Simulation summary

Within GFN1-xTB (tight binding), Al₂As₃Ga (P31m) is found to have an atomic volume of 22.4 Å³ per atom.